adsorbed SiCH2CHCH2 on Si-terminated NiSi2(111) | rev-vdW-DF2 | net Bader charge on the adsorbate: -1.00 e | work function change on adsorption (one adsorbate per 1.15 nm²): -0.39 eV | highest harmonic wavenumber of the adsorbate: 2974 cm-1
Al(CH3)2F adsorbed on Al-terminated RuAl(100) precovered with 13.0 F per nm², 1.07 nm² of surface per periodic cell | rev-vdW-DF2 (remark: the layer rearranges into a higher form than its reference, and a lower one may exist; an adsorbed state may be short-lived) | net Bader charge on the adsorbate: -0.13 e | work function change on adsorption: -1.10 eV | highest harmonic wavenumber of the adsorbate: 3062 cm-1
MoCl5 on Si-terminated tetragonal MoSi2(112) with 19.4 preadsorbed Mo atoms per nm², 1.24 nm² of surface per periodic cell | rev-vdW-DF2 (remark: the surface itself rearranges; the layer rearranges into a lower form than its reference; an adsorbed state may be short-lived; it may split as it lands) | net Bader charge on the adsorbate: -1.94 e | work function change on adsorption: 0.95 eV | highest harmonic wavenumber of the adsorbate: 350 cm-1
CHCHC on the (10-15) surface of ruthenium | rev-vdW-DF2 | net Bader charge on the adsorbate: -0.80 e | work function change on adsorption (one adsorbate per 1.35 nm²): -0.14 eV | highest harmonic wavenumber of the adsorbate: 3003 cm-1